Computed values

crystal & system & method & remark & ΔBE(Hf 4f7/2) vs. the substrate peak [eV] \\
\hline
bare monoclinic HfO2(001) & surface Hf atom (bonded to 6 O; 0.9 Å below the adsorbate-free surface's top heavy atom) beside reacted SiMe3Cl (split into C3H9Si (on O) and Cl (on Hf)), coverage 0.95 per nm² & PBEsol ΔSCF on r2SCAN+rVV10 geometries & its lab check passed, but had no case like this; the surface is metastable, as it has a lower form; other products may be lower; less sure for a transition metal in a compound & 0.02 \\